First-principles data

B3LYP-D4/C-PCM gives the first transition state for cleavage of the Si–O bond in the SiO2 cluster model SiF3-OSi(OH)3 by HF2⁻ in aqueous solution (1 further explicit water, etchant at 1 mol/L, associative path; at this point: Si-F forms) a Si(central)–O(leaving) bond length of 1.587 Å, an abs(ν_imag) of 93 cm-1, an incipient Si–F bond length of 2.336 Å and an attack angle relative to the bond to the leaving group of 83 deg. ωB97X-D3(BJ) gives the transition state of the gas-phase silylation Ir(hfac)(CO)2 + Si2H6 → Ir(SiH3)(CO)2 + SiH3OC(CF3)(CHC(CF3)(O)) (singlet path, step 1 of 2; hfac: hexafluoroacetylacetonate) a r(Si–O) for the bond made in the reaction of 2.89 Å and a Mayer bond order of the Si–O bond formed in the reaction of 0.00.